First-principles data

formula & system & functional & remark & result \\
\hline
Ti(C6H6)2/purge/SiH4/purge sequence for thermal TiSi2 ALD on C54-TiSi2(111) with Si termination & doses: 10 Pa for 2 s then 100 Pa for 10 s, with 5 s purges & a mean-field microkinetic model on RPBE//rev-vdW-DF2 (worse than guessing on published processes) & this model missed its lab check; the model has no sink for the precursor's carbon, so any that stays limits growth; saturation is unsure, as dense layers rebuild the surface; no growth of TiSi2; that may be false, as this functional puts deposition too far uphill & net Si growth per cycle (100 °C) 0.00 atoms/nm²; net Ti growth per cycle (100 °C) 0.00 atoms/nm²; net Si growth per cycle (200 °C) 0.00 atoms/nm²; net Ti growth per cycle (200 °C) 0.00 atoms/nm²; net Si growth per cycle (300 °C) 0.00 atoms/nm²; net Ti growth per cycle (300 °C) 0.00 atoms/nm² \\
thermal atomic layer deposition of TaSi2 on the silicon-terminated (10-12) surface of TaSi2 from Ta(N(CH3)2)5 followed by SiH3CH3 & doses: 10 Pa for 2 s then 100 Pa for 10 s, with 5 s purges & a mean-field microkinetic model on optB88-vdW//rev-vdW-DF2 (worse than guessing on published processes) & this model missed its lab check; the model has no sink for the precursor's carbon, so any that stays limits growth; saturation is unsure, as dense layers rebuild the surface; no growth of TaSi2, with solid TaC favoured; that may be false, as this functional puts deposition too far uphill & net Si growth per cycle (100 °C) 0.00 atoms/nm²; net Ta growth per cycle (100 °C) 0.00 atoms/nm² \\